DFT results

tin monosulfide (#62) / SevenNet-l3i5 (machine-learned potential) (remark: without LO-TO splitting) / highest phonon wavenumber at q = 0 (without LO–TO splitting) 263 cm^-1
TiV2NbO8 (#35) / DFT (PBEsol) / a 6.504 Å / b-axis length 6.554 Å / unit-cell parameter c 5.848 Å / mass density 4.938 g cm⁻³ / average nearest-neighbor distance 1.908 Å / shortest Ti nearest-neighbour distance 1.923 Å
Hg4MnB2O6 (Pnnm) / r2SCAN meta-GGA / maximum site-projected spin moment 4.510 μ_B
NaLaZr2O6 (#123), at 6 GPa / DFT (PBE) / V/N 13.6 Å³ per atom
PbSnNF, isolated sheet, +1.2% biaxial strain in its plane / DFT (PBEsol) / electron affinity χ 4.87 eV
Mg4HfSnSi2N8 (#1) / DFT (PBEsol) (remark: doubtful) / harmonic mean of the directional hole effective masses 2.693 m_0
calcite-type scandium borate, +1% biaxial strain in the (11-20) plane / DFT (PBE) (remark: doubtful) / harmonic mean of the directional hole effective masses 1.652 m_0
perovskite SrTaNO2 (#140), +4.5% biaxial strain in the (100) plane, other dimensions held / DFT (PBEsol) / average nearest-neighbor distance 2.199 Å / shortest O nearest-neighbour distance 2.041 Å / longest O bond length in the first coordination shell 2.060 Å